DFT results

We ran r2SCAN+rVV10 with HSE06 band edges on the trigonal La₂O₃(011̄1)/SnSe(100) [Pnma] heterojunction and found that its valence-band offset (La₂O₃ minus SnSe) is -2.10 eV and its conduction-band offset (La₂O₃ minus SnSe) is 2.19 eV.
When the orthorhombic AlInN₂(010) [wurtzite (10-10)]/orthorhombic AlGaN₂(100) [wurtzite (11-20)] heterojunction is calculated with r2SCAN+rVV10 with HSE06 band edges, the valence-band offset (AlInN₂ minus AlGaN₂) is 0.681 eV and the conduction-band offset (AlInN₂ minus AlGaN₂) is -1.19 eV.
When orthorhombic Ni₂Ge(001) on a hexagonal GaN(112̄0) substrate is calculated with r2SCAN+rVV10 with HSE06 band edges (remark: this method failed a lab check: a barrier's change between two metals on one substrate), the Schottky barrier height for electrons is 1.10 eV and the Schottky barrier height for holes is 2.10 eV.
In experiments on the interface of Si with GaP, the valence band offset is 0.8 eV (Si's edge is the higher, photoemission) and the conduction band offset is 0.33 eV (in size, (110) face, amorphous or crystalline Si on GaP(110), photoemission). When the cubic GaP(110)/cubic Si(110) heterojunction, fit 2 is calculated with r2SCAN+rVV10 with HSE06 band edges, the valence-band offset (GaP minus Si) is -0.419 eV and the conduction-band offset (GaP minus Si) is 0.678 eV.